First-principles data

Formula  Symmetry  System  Theory  Result
orthorhombic GaAl2B2P5  Imm2  lattice parameters set to GaAl2B2As5 values  HSE06  computed smallest valence-to-conduction band gap at the same k-point 1.505 eV
tetragonal Cu2CdSiSe4  I-42m  -  LC-ωPBE  C33 92.21 GPa; C44 39.29 GPa; ν_VRH 0.325; longitudinal wave speed cL in a polycrystal 4.531 km s⁻¹; polycrystalline transverse sound velocity 2.308 km s⁻¹; Debye temperature ΘD from the average sound velocity 275.8 K